Calculated properties

- WCrSi2C4 (space group P3m1): r2SCAN meta-GGA density of states within about 0.2 eV of the Fermi level 0.220 states/eV per atom, spin polarisation near the Fermi level 62.13 %, largest spin moment on one atom 2.077 μB
- magnesium silicide MgSi₂ (space group R-3m): TM density of states within about 0.2 eV of the Fermi level 0.257 states/eV per atom, mean Fermi velocity 7.940 10⁵ m/s
- silver silicide Ag₃Si (space group Cmmm): HSE06 hybrid DFT density of states within about 0.2 eV of the Fermi level 0.252 states/eV per atom
- niobium vanadium nitride NbVN (space group P4/nmm): HSE12+SOC density of states within about 0.2 eV of the Fermi level 0.285 states/eV per atom